{"formula": "HfNbMnCo", "sg": "F-43m", "case": "(110) surface, 8.7 Å film", "xc": "optB88-vdW", "remark": "doubtful: it includes the strain energy of another functional's geometry", "surface energy [J/m2]": 2.56}
{"formula": "Cu3LaP2(100) surface", "sg": "C2/m, monoclinic", "case": "film 19.8 angstroms in thickness", "xc": "PBEsol", "work function [eV]": 3.61}
{"formula": "VOF3 (vanadium trifluoride oxide)", "case": "neutral O monovacancy (v_O) in a sheet, supercell size: 40 atoms", "xc": "LDA", "net spin moment of the cell [μB]": 2}
{"formula": "SSeSn", "sg": "C2/c, monoclinic", "case": "nanosheet, 3 ML", "xc": "mBEEF", "hole mass (harmonic mean over directions) [m_e]": 0.778}
{"formula": "K2Li4AsSb", "sg": "Pmm2", "case": "Si substituting for Sb, 1 in 4", "xc": "DD-PBE0", "remark": "doubtful", "calculated widest gap near the Fermi level [eV]": 0.851}
{"formula": "AsCsMn", "sg": "P4/nmm, tetragonal", "case": "neutral Cs monovacancy (V_Cs), supercell size: 24 atoms", "xc": "r2SCAN", "net spin moment of the cell [μB]": 0.000, "largest spin moment on one atom [μB]": 4.134}
{"formula": "N2PtY2", "sg": "I4/mmm, tetragonal", "case": "neutral Pt interstitial (Pt_i), 25 atoms per supercell, pure elements as reference", "xc": "PBEsol", "defect formation energy [eV]": 4.74}
{"formula": "GdPPt(11-20) surface", "sg": "P-6m2, hexagonal", "case": "film 4.1 angstroms in thickness", "xc": "PBEsol+SOC", "surface energy [J/m2]": 1.59}
{"formula": "Ca2N2S", "sg": "C2/c, monoclinic", "xc": "r2SCAN", "calculated band gap [eV]": 0.00}
{"formula": "NaS2Sc(11-20) surface", "sg": "R-3m, rhombohedral", "case": "film 5.6 angstroms in thickness", "xc": "HISS", "remark": "doubtful: it includes the strain energy of another functional's geometry", "surface energy [J/m2]": 0.98}
{"formula": "In4AlP4Sb", "sg": "Cm", "case": "(11-20) surface, 4.2 Å film", "xc": "r²SCAN+D3(BJ)", "ionization energy [eV]": 5.61}
{"formula": "Al2CaRh2", "sg": "P4/nmm, tetragonal", "case": "neutral Al monovacancy (V_Al) (5-fold site), supercell size: 30 atoms", "xc": "r2SCAN", "density of states within about 0.4 eV of the Fermi level [states/eV per atom]": 0.384}
{"formula": "TiSiO4 (titanium orthosilicate)", "sg": "P-421m, tetragonal", "case": "(100)-oriented surface, film 4.4 angstroms in thickness", "xc": "PBEsol", "ionization energy [eV]": 8.03}
{"formula": "Br3ClOs", "sg": "Cc, monoclinic", "case": "neutral Os monovacancy (V_Os), 30 atoms per supercell, pure elements as reference", "xc": "HSE06", "remark": "doubtful: it includes the strain energy of another functional's geometry", "defect formation energy [eV]": 1.64}
{"formula": "YFe2BSi", "sg": "I4mm", "case": "(100) surface, 5.6 Å film", "xc": "PBEsol+DMFT", "largest lasting moment of a d shell in the paramagnet [μB]": 2.148, "largest instantaneous moment of a d shell [μB]": 2.493}
{"formula": "ordered Sc2Hf1.5Zr1.5Co2", "sg": "P-1, triclinic", "xc": "r2SCAN", "density [g/cm³]": 7.520, "mean distance to the nearest neighbour [Å]": 2.578, "lattice constant a [Å]": 5.773, "lattice constant b [Å]": 6.607, "lattice constant c [Å]": 7.881, "mean distance from Zr to its 3 nearest neighbours [Å]": 2.614}
{"formula": "Y4Se3S", "sg": "Pm-3m", "case": "Bi substituting for Y (next to 6 Se), 1 in 16", "xc": "HSE06", "remark": "doubtful: the average over energy may be far from the value at the Fermi level itself, and can even change the other way", "density of states within about 0.4 eV of the Fermi level [states/eV per atom]": 0.385}
{"formula": "BaPbCl4", "sg": "P4/mmm", "case": "(101) surface, 8.2 Å film", "xc": "r2SCAN", "electron affinity [eV]": 3.28}
{"formula": "ordered Ga0.6Al0.4P0.8Sb0.2(11-20) surface", "sg": "R3m, rhombohedral", "case": "film 3.9 angstroms in thickness", "xc": "SCAN+rVV10", "ionization energy [eV]": 5.74}
{"formula": "BaClNSr(11-20) surface", "sg": "R3m, rhombohedral", "case": "film 11.8 angstroms in thickness", "xc": "r2SCAN", "ionization energy [eV]": 2.33}
{"formula": "HfCoSi", "sg": "P4/nmm", "case": "(100) surface, 5.5 Å film", "xc": "r2SCAN", "surface energy [J/m2]": 2.68}
{"formula": "AsP5Sr3Tl6", "sg": "Cm, monoclinic", "xc": "PET-OMAD-S (machine-learned potential)", "shear modulus (Hill average) [GPa]": 26.00, "Young's modulus (Hill average) [GPa]": 65.21, "highest zone-centre vibration of the computed cell [cm⁻¹]": 267.1, "energy of mixing from SrTl2As2 and SrTl2P2 in the R-3m structure [meV/atom]": 0.895, "Poisson's ratio (Hill average)": 0.254, "longitudinal speed of sound in a polycrystal [km/s]": 3.377}
{"formula": "ordered MgSe0.5S0.5", "sg": "P-4m2, tetragonal", "xc": "SCAN", "energy of mixing from MgSe and MgS in the F-43m structure [meV/atom]": 7.317}
{"formula": "1T-niobium(IV) sulfide", "case": "substitutional Li on the Nb site (Li_Nb), substitution level 1/9", "xc": "optB88-vdW", "remark": "doubtful: it includes the strain energy of another functional's geometry", "substitution energy [eV]": 1.23}
{"formula": "AlBa3O5", "sg": "I4/mcm, tetragonal", "case": "substitutional Pb on the Al site (Pb_Al), substitution level 1/8", "xc": "optB86b-vdW", "remark": "doubtful: it includes the strain energy of another functional's geometry", "substitution energy [eV]": 5.52}
{"formula": "epsilon-InSe", "sg": "P-6m2", "case": "Pb substituting for Se (site 1 of 2), 1 in 16", "xc": "HSE06", "calculated gap between filled and empty levels [eV]": 0.000}
{"formula": "CuPd12Sb3", "sg": "P4/mmm, tetragonal", "case": "neutral Pd monovacancy (V_Pd) (site 5 of 5), supercell size: 32 atoms", "xc": "BEEF-vdW", "density of states within about 0.4 eV of the Fermi level [states/eV per atom]": 0.536}
{"formula": "Hf4C2SiGe", "sg": "P-6m2", "case": "(11-20) surface, 8.1 Å film", "xc": "r2SCAN", "mean distance to the nearest neighbour [Å]": 2.270, "distance between the film's outermost nuclei [Å]": 6.593, "shortest distance between two atoms [Å]": 2.118}
{"formula": "In6YZn", "sg": "P4/mmm, tetragonal", "case": "neutral antisite Zn on the Y sublattice (Zn_Y), 32 atoms per supercell, pure elements as reference", "xc": "HSE06", "remark": "doubtful: it includes the strain energy of another functional's geometry", "defect formation energy [eV]": 2.32}
{"formula": "perovskite GaO3Y(001) surface", "sg": "Pnma, orthorhombic", "case": "film 10.5 angstroms in thickness", "xc": "LDA", "electron affinity [eV]": 3.81}
{"formula": "BaLiP", "sg": "P-6m2, hexagonal", "case": "substitutional Sr on the Ba site (Sr_Ba), substitution level 1/8", "xc": "r2SCAN", "substitution energy [eV]": 0.08}
{"formula": "WN2", "sg": "P6422", "xc": "r2SCAN", "calculated smallest direct gap [eV]": 1.314}